DFT results

compound	system	method	remark	net Mo growth per cycle at 200 °C [atoms/nm²]
thermal ALD cycle MoBr4 / purge / Zn(C2H5)2 / purge for Mo on Mo(110)	doses: 10 Pa for 2 s then 100 Pa for 10 s, with 5 s purges	a mean-field microkinetic model on r2SCAN+rVV10//rev-vdW-DF2 (worse than guessing on published processes)	this model missed its lab check; no growth of Mo, with solid C favoured; that may be false, as this functional puts deposition too far uphill; not yet steady; the outcome rests on a by-product's vapour pressure, which is very unsure	0.00